First-principles data

Within r²SCAN+rVV10, a loss peak (mostly the O-H stretch of OH bonded to two Zn) in the infrared difference spectrum (after less before, reacting groups only, field normal to the surface, 20 cm-1 line width) of the step O-H* + HfCl4 → O-HfCl3* + HCl on amorphous InGaZnO4 with 6.9 OH per nm² (1.2 nm² cell) (remark: such values missed their lab check in r2SCAN+rVV10; one small patch, and a learned potential made the glass; the product may have lower forms) is found to have a harmonic vibrational frequency of 3770 cm^-1. Within DFT-r2SCAN, N on S's site next to N on S's site in 2H-MoS2 in P63/mmc (2H polytype, at the measured lattice, charge 0, D3h symmetry, local vibrational mode: the 2nd highest of 4, 2-fold degenerate) (remark: the structure may be metastable in r2SCAN) is found to have a harmonic frequency of 675 cm^-1 and a harmonic LVM frequency (defect nitrogen pair as ¹⁵N¹⁵N instead of ¹⁴N¹⁴N) of 655 cm^-1. Within r²SCAN+rVV10, a gain peak (mostly the antisymmetric deformation of CH3 bonded to C; the lower in wavenumber of 2 such) in the infrared difference spectrum (after less before, reacting groups only, field normal to the surface, 20 cm-1 line width) of the step Si-H* + Hf(NEt2)4 → Si-Hf(NEt2)3* + HNEt2 on H/Si(100)-(2×1) at 1 ML coverage (one H on each dimerized Si) (lateral cell size 1.2 nm²) (remark: the product may have lower forms) is found to have a harmonic vibrational frequency of 1469 cm^-1. Within r²SCAN+rVV10, the band of the scissor of OH2 bonded to La (one mode per cell) at the reacting site before the step La-O-H* + HfCl4 → La-O-HfCl3* + HCl (earlier: LaCp3 binds at O-H and loses Cp as CpH, then H2O replaces the grafted group's Cp with OH, releasing CpH (twice)) on α-cristobalite SiO2(101) with a single-silanol density of 4.9 nm⁻² (lateral cell size 1.6 nm²) (remark: such values missed their lab check in r2SCAN+rVV10; other bonds also changed, which the equation doesn't show) is found to have a harmonic vibrational frequency of 1644 cm^-1 and a harmonic frequency of the deuterated isotopologue (D replacing H) of 1202 cm^-1. Within r²SCAN+rVV10, a loss peak (mostly the umbrella of CH3 bonded to Si) in the infrared difference spectrum (after less before, reacting groups only, field normal to the surface, 20 cm-1 line width) of the step O-H* + O-SiMe2(NMe2)* → (O)2SiMe2* + HNMe2 (earlier: SiMe2(NMe2)2 binds at O-H and loses NMe2 as HNMe2) on hydroxylated α-Al2O3(0001) (15.3 bridging OH/nm²) (lateral cell size 1.4 nm²) (remark: such values missed their lab check in r2SCAN+rVV10; the product may have lower forms) is found to have a harmonic vibrational frequency of 1246 cm^-1. Within rev-vdW-DF2, the band of the Ge-H stretch of GeH bonded to Ge and two Si (one mode per cell) at the reacting site after the step O-H* + SiMe3(NMe2) → O-SiMe3* + HNMe2 on Si0.5Ge0.5(100) surface with OH on the dimer Si and H on the dimer Ge, in a zigzag pattern along each row (lateral cell size 1.2 nm²) (remark: one random arrangement of the alloy; the product may have lower forms) is found to have a harmonic vibrational frequency of 1978 cm^-1. The band of the Si-N stretch of N bonded to two C and Si (mixed with the symmetric N-C stretch of CH3 bonded to N; one mode per cell) at the reacting site after the step SiMe3(NMe2) → SiMe3* + NMe2* on bare β-Si3N4(0001) (1.5 nm² cell) was studied in DFT-PBEsol (remark: such values missed their lab check in r2SCAN+rVV10; the product may have lower forms), where its harmonic vibrational frequency equals 703 cm^-1. Within DFT-PBEsol, the band of the twist of NH2 bonded to two Ru (one mode per cell) at the reacting site before the step NH2* → NH* + H* (earlier: NH2 is adsorbed alone) on bare Ru(0001) (1.0 nm² cell) (remark: such values missed their lab check in r2SCAN+rVV10) is found to have a harmonic vibrational frequency of 605 cm^-1.